Zn-doped Σ9 (114)[1-10] symmetric tilt grain boundary in bcc Mo, area per solute atom of 0.84 nm² by DFT-PBEsol (remark: only its sign in r2SCAN was checked against measurements) → Δ(2γ_int) per solute atom in the Rice-Wang model, solute at its most stable site on either fracture surface (negative = embrittling) -1.12 eV
gas-phase reaction TiCp2Me2 + NH3 → TiCpMe2(NH2) + CpH by ωB97M-V//PBE0-D3(BJ) (remark: not checked against measurements; the barrier from the reactants' complex may be much higher) → one-step activation enthalpy at 298 K relative to the separated reactants 143.5 kJ/mol, ΔG^‡ at 298 K, 1 bar for one step, referenced to isolated reactants 183 kJ/mol, ΔG^‡ at 500 K, 1 bar for one step, referenced to isolated reactants 212 kJ/mol, ΔG^‡ at 700 K, 1 bar for one step, referenced to isolated reactants 240 kJ/mol
4H-SiC (space group P63mc), B on Si's site next to interstitial C, 4H polytype, charge 0, Cs symmetry, local vibrational mode: the 4th highest of 5, mostly of atoms other than the defect's C and B, in a phonon gap by DFT-r2SCAN (remark: its lab check passed, but had no case like this) → harmonic frequency shift on substituting ¹³C for ¹²C at a neighbouring site 1.52 Å from the defect C atom -15.2 cm-1
Si(110):H with one Si–H bond per top-layer atom, (dimethylamino)trimethylsilane adsorbed, lateral cell area: 1.25 nm² by HSE06-D3(BJ)//r2SCAN+rVV10 (remark: not checked against measurements) → energy of molecular adsorption, with negative values meaning bound -0.53 eV
a free-standing (110) film of 8 cation layers cut from polar orthorhombic (Pca21) HfO2, polar axis c, 1×2 cell, bare by LDA on r2SCAN+rVV10 geometries (remark: not checked against measurements) → surface energy (mean of both faces) 1.9 J m⁻², energy above the bulk monoclinic (P21/c) polymorph 582.0 meV per cation, polymorph energy of the bulk from which the slab was cut, measured from the monoclinic (P21/c) bulk 48.6 meV per cation, magnitude of the vacuum-level offset between the two faces 0.00 eV
amorphous In-Ga-Zn oxide (In:Ga:Zn = 2:2:1), In atom (bonded to 5 O at 2.09 to 2.22 Å), defect-free, quenched sample 4 by LAK on r2SCAN geometries (remark: such values missed their lab check, which had only other elements; a learned potential made the glass) → C_Q(¹¹⁵In) 122 MHz
bare α-quartz SiO2(0001), closed by siloxane bridges, band of the N-C stretch of CH2 bonded to C and N (mixed with the N-C stretch of CH3 bonded to N; skeletal bend at Hf bonded to three N and O; 3 modes per cell) at the reacting site after the step Hf(NEtMe)4 → Hf(NEtMe)3* + NEtMe*, lateral cell size 1.4 nm² by r2SCAN+rVV10 (remark: the product may have lower forms) → mean bond distance of the stretching bonds 1.455 Å, longitudinal Cartesian force constant between the bonded atoms 19.0 eV/Å², fraction of the band's vibrational character from the assigned motion 27 %
diamond-cubic Ge (space group Fd-3m), N on Ge's site, at the measured lattice, charge +1, atom: Ge with 1 N at 2.12 Å and 3 Ge at 2.51 Å, 2.1 Å from the defect by HSE06 ΔSCF on r2SCAN geometries (remark: such values missed their lab check; one k-point can split like atoms by about 0.3 eV) → ΔBE(Ge 2p) vs. defect-free bulk 0.90 eV